First-principles data

Compound & Symmetry & Functional & Result \\
\hline
Sr2PdPt2 & Immm & DFT (r2SCAN) & density 9.63 g/cm³; energy above competing phases 12 meV/atom; states at Fermi level 0.39 per eV per atom \\
CdRhSr & P2$_{1}$/c & DFT (r2SCAN) & density 6.90 g/cm³; energy above competing phases 13 meV/atom; cohesive energy 3.10 eV/atom; states at Fermi level 0.36 per eV per atom \\
ZnNdSbO & P4/nmm & hybrid DFT (HSE06) & density 6.91 g/cm³; energy above competing phases -54 meV/atom \\
Ag$_{3}$LiO$_{4}$ & P$\bar{4}$3n & DFT (r2SCAN) & density 6.78 g/cm³; energy above competing phases 7 meV/atom; cohesive energy 3.21 eV/atom; states at Fermi level 0.48 per eV per atom \\
BaCoTeO6 & P312 & r2SCAN+U & density 5.38 g/cm³; energy above competing phases 3 meV/atom \\
V$_{12}$O$_{29}$ & C2/m & DFT (r2SCAN) & density 3.59 g/cm³; energy above competing phases 28 meV/atom; cohesive energy 5.85 eV/atom; states at Fermi level 0.12 per eV per atom \\
PbGa$_{2}$MgAs$_{4}$ & I$\bar{4}$2m & r2SCAN+rVV10 & density 5.47 g/cm³; energy above competing phases 96 meV/atom; cohesive energy 3.22 eV/atom \\
InAuZr & F$\bar{4}$3m & DFT (r2SCAN) & density 9.90 g/cm³; energy above competing phases -74 meV/atom; cohesive energy 4.44 eV/atom \\